Computed values

Compound  Case  Functional  Remark  net growth per cycle of platinum at a deposition temperature of 400 °C [atoms/nm²]  net growth per cycle of silicon at a deposition temperature of 400 °C [atoms/nm²]
thermal ALD of PtSi on Si-terminated PtSi(011) (axes b < a < c) from Pt(MeCp)(CH3)3, then SiCl4, then H2  doses: 10 Pa for 2 s then 100 Pa for 10 s then 100 Pa for 10 s, with 5 s purges  a mean-field microkinetic model on optB88-vdW//rev-vdW-DF2 (worse than guessing on published processes)  this model missed its lab check; growth from the precursor alone may be false; the model has no sink for the precursor's carbon, so any that stays limits growth; saturation is unsure, as dense layers rebuild the surface; unlimited, CVD-like growth from an endless supply of gas, off the film's composition, with solid C favoured; not yet steady  0.42  0.035